Calculated properties

[HSE06//r2SCAN+rVV10] initially bare Si(100), with buckled dimers (p(2×2)), after adsorbing 13.5 I per nm², 1.18 nm² cell (remark: a rebuilt layer, which a real surface needn't reach; r2SCAN+rVV10 missed its lab check on level shifts): E_VBM − E_vac for the upper half of the slab = -5.69 eV, E_LUMO − E_vac for the upper half of the slab = -4.61 eV